Simulation summary

Task: estimate the r²SCAN result for H_i defect in amorphous In-Sn oxide, cation ratio In:Sn = 9:1 (remark: a learned potential made the glass; not checked against measurements; the RPA puts such levels lower in energy).
Answer: σ[ε(+1/-1)] across samples (lowest-energy site for each q, only the hydride for q = -1) 0.11 eV